At the HSE06-D3(BJ)//r²SCAN+rVV10 level, the reaction [C6H4N3]* + HfCl4 → Cl* + [C6H4N3]HfCl3 at a full inhibitor layer of benzotriazole (bound by benzotriazole + OH* → C6H4N3* + H2O; 2.1 per nm²), less one molecule per cell, on OH-terminated amorphous SiO2 (4.1 OH nm⁻²) (1.45 nm² supercell) (remark: not checked against measurements; an unconfirmed saddle; one patch of a glass that a learned potential made; the reference layer relaxed to a lower form; the slab has a lower form) shows a transition-state energy relative to the separated reactants of 0.19 eV and a ΔE‡ (from the adsorbed state) of 1.61 eV.